{"formula": "RuSi4P4", "sg": "P1", "xc": "r2SCAN+rVV10", "ρ [g/cc]": 3.72, "energy relative to competing phases [meV/atom]": -85, "cohesive energy (E_coh) [eV/atom]": 4.88}
{"formula": "550 °C-annealed WS2 with a MoS2 content of 30% and niobium doping of 10^20.7 cm⁻³ (growth conditions: 900 °C, anion share 0.7, 10^−4 bar hydrogen)", "xc": "VASP (PBEsol with hybrid band edges)", "remark": "hydrogen from H2 or its compound with the anion, whichever gives it the lower chemical potential", "common logarithm of the number of holes per cubic centimeter": 20.70, "decimal logarithm of the solubility in atoms per cubic centimetre": 20.41, "chemical-potential supersaturation [eV]": 0.290}